DFT results

Task: estimate the r²SCAN result for an O atom (bonded to 3 In and 1 Zn at 1.99 to 2.18 Å) in amorphous oxide with a metal composition of In:Ga:Zn = 3:1:2 (defect-free, melt-quenched sample 5) (remark: such values missed their lab check; a learned potential made the glass; the sign means little, as η is near 1).
Answer: ¹⁷O quadrupole coupling constant (C_Q) 1.41 MHz and asymmetry parameter η of the electric field gradient tensor 0.91

Q: What does LAK on r2SCAN geometries give for an O atom (bonded to 1 In and 3 Zn; 3.46 Å from the defect) at an O vacancy holding two H (charge +2; as one H on metal and a hydroxyl; the missing O was bonded to 2 In, 1 Ga and 1 Zn; nearest metals Zn at 2.0 Å, Ga at 2.1 Å, In at 2.6 Å, In at 2.7 Å and Ga at 3.3 Å) in low-density a-InGaZnO4 (ρ = 4.75 g/cm³) (remark: such values missed their lab check; a learned potential made the glass)?
A: The ¹⁷O quadrupole coupling constant (C_Q) is -1.62 MHz.

Task: estimate the r2SCAN with semicore states result for an O atom (bonded to 2 Ga and 1 Zn at 1.82 to 2.00 Å) (the higher in coupling of 2 such) in amorphous oxide with a metal composition of In:Ga:Zn = 1:3:2 (defect-free, melt-quenched sample 1) (remark: such values missed their lab check; a learned potential made the glass).
Answer: ¹⁷O quadrupole coupling constant (C_Q) 5.68 MHz

Task: estimate the HSE06 on r2SCAN geometries result for an O atom (bonded to 3 In at 2.07 to 2.17 Å) in amorphous oxide with a metal composition of In:Ga:Zn = 2:1:1 (defect-free, melt-quenched sample 1) (remark: such values missed their lab check; a learned potential made the glass).
Answer: ¹⁷O quadrupole coupling constant (C_Q) 4.56 MHz